DFT results

We ran r2SCAN+rVV10 on one NO molecule in hydrogenated amorphous silicon nitride (SiN:H) with 20% H (modelled as Si44N62H26) (at one cell's bottleneck, centred 1.8 Å from the nearest atom of the undisturbed glass, closest contact O to H 2.03 Å, at the transition state) (remark: the glass is a bond-switching model; bonds of the glass change; the search can miss sites where the gas takes an electron or reacts; for the intact gas, which may also react with the glass; the gas reacts beyond the saddle) and found that its q_Bader(molecule) is -0.21 e, its fraction of the free-molecule spin retained on the molecule is 0.90, its bond length of the molecule is 1.177 angstrom, its displacement of the most displaced atom of the amorphous host is 0.70 angstrom and its ΔE_strain of the amorphous host is 1.12 eV.